Simulation summary

According to harmonic transition-state theory on optB88-vdW//rev-vdW-DF2, SiBr2I2* → SiBrI2* + Br* on Si-terminated HfSi(210) (b < c < a) (remark: the same calculation in rev-vdW-DF2 missed its lab check on barriers; an adsorbate has partly split; it probably has a faster way to split) has a log10 of the forward rate constant in s⁻¹ at 200 °C of 10.2, a log10 of the forward rate constant in s⁻¹ at 300 °C of 10.6 and a log10 of the forward rate constant in s⁻¹ at 400 °C of 10.8.
At the HSE06-D3(BJ)//r²SCAN+rVV10 level, the ligand transfer F* + Ga(NMe2)3 → NMe2* + GaF(NMe2)2, which hands NMe2 to a top In atom (originally bonded to 6 F) on InF3(01-12) (1.17 nm² cell) (remark: r2SCAN+rVV10 missed its lab check on barriers; a higher saddle may lie on the way; a lower path may exist; a structure isn't fully relaxed; its electronic state is in doubt; the product has a lower form; the saddle may be that of another motion) shows an E_a,overall (largest rise from any state to a later one, incl. desorption) of 4.10 eV.
According to PBEsol with a finer k-mesh on r²SCAN+rVV10 geometries, a shorted capacitor of polar (Pca21) Hf0.5Zr0.5O2 (001) between O-ended RuO2(100) electrodes (10 cation planes thick, ordered alloy, rutile RuO2 strained to fit the film, abrupt single-domain model, polarization counted from cubic fluorite) (remark: the same calculation in HSE06 missed its lab check; sensitive to spin) has a Schottky barrier for electrons Φ_Bn (P away from the contact) of 3.10 eV, an electron Schottky barrier height with polarization pointing toward the interface of 1.64 eV, a φ_Bp at the interface where P points from the electrode into the film of 0.92 eV and a hole barrier Φ_h at the interface with positive bound polarization charge of 2.38 eV.
At the DD-r²SCAN level, the Mn-S pair (MnGa–SN) in wurtzite GaN (net spin moment: 3 μB for charge +2, 4 μB for charge +1) (remark: the pair isn't bound at some charges; such values missed their lab check) shows a vertical emission energy for radiative capture of an electron by the defect in charge state +2 of 2.61 eV and a vertical excitation energy from the VBM to the defect level, initial charge state +2 of 1.08 eV.
According to DFT-r2SCAN, an O atom (bonded to 2 Ga and 1 Zn; 3.90 Å from the defect) at an O vacancy holding one H (charge -1; as H on metal; the missing O was bonded to 1 In, 1 Ga and 2 Zn; nearest metals In at 1.6 Å, Ga at 1.6 Å, Zn at 2.5 Å, Ga at 2.9 Å and Zn at 2.9 Å) in amorphous In-Ga-Zn-O (In:Ga:Zn = 1:1:2) (remark: not checked against measurements; a learned potential made the glass; metals trap two of the electrons, and in HSE06 such forms are almost never as stable as charge +1; without the cell's charged background, about 0.2 eV higher per unit of positive charge; with the core hole its sign may differ) has an initial-state O 1s core-level shift (CLS) from the mean O binding energy in the defect-free film of -0.11 eV and an O 1s binding energy shift without final-state effects, relative to the same atom in the absence of the defect of 0.06 eV.
According to rev-vdW-DF2, the band of the C-O stretch of O bonded to C and Hf (mixed with the rock of CH3 bonded to C; the higher in wavenumber of 2 such; one mode per cell) at the reacting site after the step O-HfCl3* + iPrOH → O-HfCl2(OiPr)* + HCl (earlier: HfCl4 binds at O-H and loses Cl as HCl) on α-cristobalite SiO2(101) with 4.9 single silanols per nm² (1.6 nm² cell) (remark: not checked against measurements; the product may have lower forms) has an I_IR per cell (E ⊥ surface) of 9.9 km/mol.
According to r²SCAN+rVV10, a rearranged form of fluorinated α-Al2O3(1-102), with terminal F and bridging F, after adsorbing 1.6 HF per nm² (surface area of 1.22 nm² per cell) (remark: a rebuilt layer, which a real surface needn't reach) has a number of severed backbonds in the slab cell of 19.
According to RPBE, Ge substituting for Al at the Σ5 (310)[001] symmetric tilt grain boundary in θ-CuAl2 (A = 0.91 nm² per solute) (remark: not checked against measurements) has a ΔW_sep per solute atom (Rice-Wang), as-cleaved solute site, negative for embrittlement of -0.28 eV.
At the harmonic transition-state theory on optB88-vdW//rev-vdW-DF2 level, the reaction CF3C(O)2CHC(CF3)O* + O* → CF3C(O)2CC(CF3)O* + OH* on Ir(100) (remark: the same calculation in rev-vdW-DF2 missed its lab check on barriers) shows a base-10 logarithm of the per-site forward rate constant in s⁻¹ at 200 °C and unit coverages of 2.9, a base-10 logarithm of the per-site forward rate constant in s⁻¹ at 300 °C and unit coverages of 4.7, a base-10 logarithm of the per-site forward rate constant in s⁻¹ at 400 °C and unit coverages of 6.0 and a log10 of the reverse rate constant in s⁻¹ at 300 °C, per site at unit coverages of 3.2.
According to RPBE//r²SCAN+rVV10, the etch step *Ta + *OH + HF(g) → *Ta-F + H2O(g) (HF turning OH into H2O) on Ta2O5 (amorphous, OH surface density 4.7/nm²) (one Ta whose initial Ta–O distances are 1.90, 1.90, 1.90, 2.04, 2.09, 2.10 Å, in a 1.27 nm² cell) (remark: not checked against measurements; a better way to the gas may need less; one patch of a glass that a learned potential made; the surface is metastable, as it has a lower form) has a desorption energy of the gas-phase product of 0.56 eV.
According to DFT-r2SCAN, an In atom (bonded to 6 O; 3.96 Å from the defect) at interstitial H (charge -1; as a hydroxyl; nearest metals Ga at 2.4 Å, Ga at 2.5 Å, In at 2.6 Å, In at 2.7 Å and Zn at 3.2 Å) in amorphous In-Ga-Zn-O (In:Ga:Zn = 3:1:2) (remark: such values missed their lab check, which had only other elements; a learned potential made the glass; it may ionize in a larger cell; metals trap two of the electrons, and in HSE06 such forms are almost never as stable as charge +1; the sign means little, as η is near 1) has a ¹¹⁵In quadrupolar coupling constant C_Q of 164 MHz and a η_Q of 0.90.
According to DFT-HSE06, the Al-Ta pair (AlHf–TaHf) in Hf1 O2 in No. 29 (charge +1, spin 1/2, about C1 symmetry, nucleus: O with 1 Al at 1.95 Å and 2 Hf at 2.33 to 2.46 Å, with the most spin) (remark: the electron may be partly the host's own) has a ¹⁷O A_iso of -49.1 MHz, an A_dip(¹⁷O) (A∥ = A_iso + 2A_dip) of -119 MHz, a quadrupolar coupling constant χ of oxygen-17 of -12.8 MHz, a quadrupolar asymmetry parameter η_Q of 0.31, an atomic spin population (Voronoi partitioning) of 0.787 electrons and a s-orbital spin population in the atom's PAW sphere of 0.012 electrons.